compound  space group  case  theory  remark  result
a-HfO<sub>2</sub> slab with 6.7 surface OH per nm²  -  reaction O-[C6H11]* + HfCl4 → O-HfCl3* + [C6H11]Cl at a full inhibitor layer of 3-hexyne (bound by hexyne + H* → C6H11*; 2.5 per nm²), less one molecule per cell,, 1.19 nm² cell  ωB97M-V//r2SCAN+rVV10  not checked against measurements; one patch of a glass that a learned potential made  transition-state energy (relative to the separated reactants) 0.00 eV; activation barrier (from the adsorbed state) 2.07 eV; reaction energy (from the separated reactants to the adsorbed products) -0.88 eV; reaction energy (from the separated reactants to the separated products) 0.07 eV
amorphous 1:1:4 indium-gallium-zinc oxide  -  O atom (neighbours Ga at 1.90 Å (which has 4 O), Zn at 1.94 Å (4 O), Zn at 1.98 Å (3 O), Zn at 2.05 Å (3 O); 3.17 Å from the defect) at an O vacancy (charge 0; the missing O was bonded to 4 Zn; nearest metals Zn at 1.5 Å, Zn at 1.8 Å, Zn at 1.9 Å, Zn at 3.2 Å and Zn at 3.3 Å)  r2SCAN ΔSCF  not checked against measurements; a learned potential made the glass  core-level O 1s binding-energy shift (relative to its element's mean in the defect-free film) 0.44 eV
the reaction cyclo[CH(SiI)CHCHCHCH]* → cyclo[CH(Si)CHCHCHCH]* + I* on Si-terminated MnP-type RhSi(011) (axes b < a < c)  -  -  harmonic transition-state theory on rev-vdW-DF2  this method missed its lab check on barriers; the saddle has no imaginary mode on a rigid slab  log10 of the forward rate constant in s⁻¹ (200 °C) 7.6; log10 of the forward rate constant in s⁻¹ (300 °C) 8.5; log10 of the forward rate constant in s⁻¹ (400 °C) 9.1; log10 of the backward rate constant in s⁻¹ (300 °C, per site at unit coverages) 11.2
N<sub>2</sub> bound to hydroxylated monoclinic ZrO<sub>2</sub>(-111), areal density of bridging OH 4.5/nm²  -  coverage 0.75 per nm², intact  r2SCAN+rVV10  not checked against measurements  adsorption energy (negative if bound) -0.34 eV
antipolar Pbca phase of HfO<sub>2</sub> with Sc and Ta substituted on 12.5% and 12.5% of the cation sites, respectively  -  stress-free, one quasi-random Hf24Sc4Ta4O64 cell  DFT-LDA  not checked against measurements  energy relative to the polar Pca21 phase -18.5 meV per formula unit
Pd<sub>3</sub>Pb<sub>2</sub>As  #36  r2SCAN structure, axes c < b < a  r2SCAN + spin-orbit coupling + Boltzmann transport with a constant mean free path  the same calculation in r2SCAN missed its lab check  ordinary weak-field Hall coefficient at 295 K (negative if electron-like) (field along a) -5.36 ×10⁻¹⁰ m³/C; ordinary weak-field Hall coefficient at 295 K (negative if electron-like) (field along b) -2.92 ×10⁻¹⁰ m³/C; ordinary weak-field Hall coefficient at 295 K (negative if electron-like) (field along c) -4.79 ×10⁻¹⁰ m³/C; ordinary weak-field Hall coefficient at 295 K (negative if electron-like) (averaged over directions) -4.36 ×10⁻¹⁰ m³/C
Mg-substituted m-phase Hf<sub>0.5</sub>Zr<sub>0.5</sub>O<sub>2</sub> (P21/c) with a Mg cation fraction of 3.12% and a compensating O-vacancy fraction of 1.56%  -  clamped to the polar phase's (001) plane at +2% biaxial strain, in its own lowest orientation, one quasi-random Zr16Hf15MgO63 cell  HSE06 on r2SCAN+rVV10 geometries  not checked against measurements  highest filled level relative to the polar Pca21 film's (aligned at the anions) 0.08 eV; lowest empty level relative to the polar Pca21 film's (aligned at the anions) 0.26 eV
amorphous SiO2 of low density  -  one He atom, at one cell's lowest site, centred 3.09 Å from the nearest atom of the undisturbed glass, closest contact He to O 3.10 Å, at rest  r2SCAN+rVV10  the glass is a bond-switching model  Bader charge of He -0.01 e; largest displacement of an atom of the glass 0.02 Å; strain energy of the glass 0.00 eV
β-trisilicon tetranitride  -  Hf<sub>Si</sub>-Mg<sub>Si</sub>, charge -2, C1 but nearly Cs symmetry, local vibrational mode: the 2nd highest of 4, mostly of atoms other than the defect's Mg  r2SCAN meta-GGA  -  harmonic wavenumber 1202 cm-1
bare NiSi(010), in the setting Pnma, whose b is the shortest axis  -  surface Si atom (bonded to H, 4 Ni and Si; 0.1 Å above the adsorbate-free surface's top heavy atom) beside reacted GeH4 (split into GeH3 (on Ni and Si) and H (on Si)), coverage 0.89 per nm²  r2SCAN+rVV10  the thin slab distorts; the surface is metastable, as it has a lower form; other products may be lower  bond length Si-H 1.50 Å; shortest bond length Si-Ni 2.27 Å; longest bond length Si-Ni 2.46 Å; bond length Si-Si 2.46 Å
IrAl  #221  glide on (112) with slip vector 1/2[11-1]  PBEsol on r2SCAN geometries  not checked against measurements  fault energy after the whole slip (relaxed only along the normal) 1580 mJ/m²
SrCu<sub>4</sub>As<sub>2</sub>  #166  r2SCAN structure  PBEsol + Boltzmann transport with a constant mean free path  the same calculation in r2SCAN missed its lab check  ordinary weak-field Hall coefficient at 295 K (negative if electron-like) (field along a) -6.18 ×10⁻¹⁰ m³/C; ordinary weak-field Hall coefficient at 295 K (negative if electron-like) (field along c) 8.44 ×10⁻¹⁰ m³/C; ordinary weak-field Hall coefficient at 295 K (negative if electron-like) (averaged over directions) -1.30 ×10⁻¹⁰ m³/C
BaMg2Ge2  I4/mmm  r2SCAN structure  r2SCAN + spin-orbit coupling + Boltzmann transport with a constant mean free path  the same calculation in r2SCAN missed its lab check; the mean Hall coefficient's sign depends on the scattering that is assumed  apparent carrier density from the size of the mean Hall coefficient at 295 K 7.89 ×10²² cm⁻³; Hall mobility at 295 K per nm of mean free path 0.125 cm²/(V s)
interfacial C in the Rh(111)/N-TiN(111) coincidence interface (N-terminated TiN)  -  one solute atom per 1.00 nm², matched at 16:13 surface cells, rotated by 13.9°, TiN strained by -0.4% and -0.4%  RPBE  the same calculation in r2SCAN missed its lab check; an idealized interface, with no sites tried inside the TiN  Rice-Wang change in the work of separation per solute atom (negative if embrittling) (solute on the TiN fracture surface) -0.08 eV
gas-phase fragmentation of the SnF(NH<sub>2</sub>)<sub>2</sub>⁻ anion to F⁻ and neutral Sn(NH<sub>2</sub>)<sub>2</sub>  -  -  ωB97M-V//ωB97X-D3(BJ)  not checked against measurements  dissociation energy at 0 K 2.38 eV
reaction AlH(Cp)* → Al(Cp)* + H* on Al/Sc-terminated Al3Sc(111)  -  -  optB88-vdW//rev-vdW-DF2  the same calculation in rev-vdW-DF2 missed its lab check  activation barrier from the adsorbed reactant 0.25 eV